DFT results

Calculations on Sc_Si in Si (in its lowest form at each charge) with HSE06 (remark: a charge isn't stable at this strain) yield a change in formation energy at +2% biaxial strain in the (001) plane in the most favourable orientation (charge +1, Fermi level at the valence band top) of 14 meV.

With r²SCAN-D4//ωB97X-D3(BJ), we obtain for the gas-phase dissociative ionization e⁻ + TiCl3(NHtBu) → TiCl3 + NHtBu⁺ (rearranged) + 2 e⁻ (remark: not checked against measurements) a thermochemical threshold energy at 0 K of 8.47 eV.

Calculations on an ordered monolayer of the thiol C10H5F17S (R-SH → RS* + ½ H2, R = 1H,1H,2H,2H-perfluorodecyl) on clean Cu(111) single-crystal surface (3.64 molecules per nm², 2 per cell) with r²SCAN+rVV10 on rev-vdW-DF2 geometries (remark: not checked against measurements) yield a work function of the uncoated surface of 4.93 eV.

Calculations on Si–C bond cleavage by HF in the low-k organosilicate cluster model Si(OH)₂F-CH₃ in aqueous solution (3 further explicit waters, etchant at 1 mol/L, associative path) with DLPNO-CCSD(T)/CBS//B3LYP-D4 plus ωB97M-V/SMD solvation (remark: this method missed its lab check; the change with temperature is unreliable) yield a log10 of the Eyring rate per bond in s⁻¹ (80 °C, 1 mol/L of etchant) of -12.2.

Calculations on the gas-phase ligand exchange Al(CH3CH(CH3)O)(CH3)2 + SiH3N(CH3)2 → Al(N(CH3)2)(CH3)2 + SiH3OCH(CH3)2 with collision-limit rate theory on r²SCAN-D4//ωB97X-D3(BJ) (remark: not checked against measurements; no saddle was found, and the real rate may be far lower) yield a log10 of an upper bound on the rate constant in cm³ molecule⁻¹ s⁻¹ (100 °C, high-pressure limit) of -11.0, a log10 of an upper bound on the rate constant in cm³ molecule⁻¹ s⁻¹ (200 °C, high-pressure limit) of -10.8, a log10 of an upper bound on the rate constant in cm³ molecule⁻¹ s⁻¹ (300 °C, high-pressure limit) of -10.6 and a log10 of an upper bound on the rate constant in cm³ molecule⁻¹ s⁻¹ (400 °C, high-pressure limit) of -10.5.

With r²SCAN on HSE06 geometries, we obtain for Cᵢ in monoclinic HfO₂ (charge -1, spin 1/2, about C1 symmetry) (remark: this charge is never the stable one) a net spin on all the C atoms of 0.59 electrons, a net spin on all the Hf atoms of 0.10 electrons and a net spin on all the O atoms of 0.31 electrons.

With LDA, we obtain for (Mg, Zr)-codoped w-GaN with Mg on 16.7% and Zr on 16.7% of cation sites (stress-free, one quasi-random Ga32Mg8Zr8N48 cell, single domain) (remark: not checked against measurements) a piezoelectric constant e33 of 1.97 C/m², a piezoelectric constant e31 of -0.54 C/m², a piezoelectric constant e15 of -0.32 C/m² and a piezoelectric constant e31,f of a clamped film of -1.49 C/m².

With r²SCAN, we obtain for V_O with SH added, near the amorphous HfO₂/amorphous In₂O₃ interface (0.6 Å into the amorphous In2O3 from interface 1) (remark: one site in one model; a lower structure may be missing; the passivant doesn't stay bonded at the defect; includes a wider rearrangement of the stack; not checked against measurements) a binding energy (positive if bound) relative to a free SH radical (Fermi level at the VBM of amorphous In2O3) of 3.27 eV and a binding energy (positive if bound) relative to a free SH radical (Fermi level at mid-gap of amorphous In2O3) of 2.71 eV.

Calculations on an Ir atom occupying an Zr site in amorphous Ru₅₀Zr₅₀ (mean over sites) with PBEsol on r²SCAN geometries (remark: not checked against measurements; a learned potential made the glass; only 1 site gave a value) yield a substitution energy (against bulk Ir and bulk Zr) of 1.21 eV.

Calculations on F_C in diamond (C) (charge -2, spin 1/2, about Cs symmetry, nucleus: C with 4 C at 1.53 to 1.55 Å, 2.33 Å from the atom with the most spin, mean of 2 alike) with r²SCAN on HSE06 geometries yield a net spin on the atom (in its Voronoi cell) of 0.027 electrons.

Calculations on an In atom (bonded to 6 O at 2.14 to 2.22 Å) in amorphous In-Ga-Zn oxide (In:Ga:Zn = 5:1:3) (defect-free, quenched sample 1) with LAK on r²SCAN geometries (remark: such values missed their lab check, which had only other elements; a learned potential made the glass) yield a quadrupole coupling C_Q of ¹¹⁵In of 112 MHz.

With a collision-limit estimate on r²SCAN-D4//PBE0-D3(BJ), we obtain for the gas-phase reaction GeEt2 → GeEt + Et (remark: not checked against measurements) a log10 of an upper bound on the high-pressure rate constant in s⁻¹ (200 °C) of -6.0, a log10 of an upper bound on the high-pressure rate constant in s⁻¹ (300 °C) of -1.5 and a log10 of an upper bound on the high-pressure rate constant in s⁻¹ (400 °C) of 1.7.